DFT results

compound	symmetry	system	functional	remark	result
Sc5AlN6	Pmmm	-	HSE12s	-	computed largest gap near EF 1.327 eV; computed occupied-unoccupied gap 1.327 eV
HfPtGe	Pnma	neutral Ge interstitial, 24-atom cell, from the pure elements	SCAN+rVV10	doubtful: it includes the strain energy of another functional's geometry	defect formation enthalpy ΔHf 5.0 eV